First-principles data

formula; symmetry; system; functional; remark; result
CuAu-ordered Ga0.5Al0.5N; P-4m2, tetragonal; -; PET-OMAD-S (machine-learned potential); -; volume per atom 10.9 Å^3/atom
Ga3CoLa; I4mm, tetragonal; -; PBEsol; -; "elastic constant C33 137.4 GPa; elastic constant C44 40.50 GPa; Drude plasma energy ħω_p averaged over directions 4.091 eV; bare in-plane plasma frequency ωp,ab 4.411 eV; c-axis Drude plasma frequency 3.361 eV; product of resistivity and electron mean free path, averaged over directions 11.53 10⁻¹⁶ Ω m²"
AuTi3N; Pm-3m, cubic; under biaxial strain of +1% in the (001) plane; HISS; doubtful: the cells may be in different spin or electronic states, so their differences needn't come from the stated change; total magnetic moment per atom 0.31 μ_B/atom
La2S2Te; P-3m1; -; r²SCAN; -; "a-axis length 4.740 Å; lattice constant c 7.852 Å; calculated density 5.104 g/cm^3; ⟨dNN⟩ 2.961 Å"
Cu3AsTe4; I-42m; -2% uniaxial strain along [100]; PBEsol; -; volume per atom 25.7 Å^3/atom
Mg4CdSSe4; I-4m2, tetragonal; -; HISS; -; volume per atom 25.8 Å^3/atom
V4GaSnC2; P-6m2; -; r2SCAN-L; -; formation energy -0.44 eV per atom
Zn3Zr2Si; Pmm2, orthorhombic; -; SevenNet-0 (machine-learned potential); -; bulk modulus B 109 GPa
Pt3SSe2Te3; P3m1; -; HSE06+D3(BJ); -; formation energy -0.45 eV per atom
Li2Mg2TlGaO6; C2; -; MACE-MPA-0 (machine-learned potential); -; formation energy -2.01 eV per atom
AlGa2B3N2P4; Cm, monoclinic; under biaxial strain of +1.5% in the (001) plane; HSE06; without LO-TO splitting; ω_max(Γ) 924 cm-1
Hg2Cd2SSe3; P3m1, trigonal; -; HSE06; -; electron band mass 0.06 m_e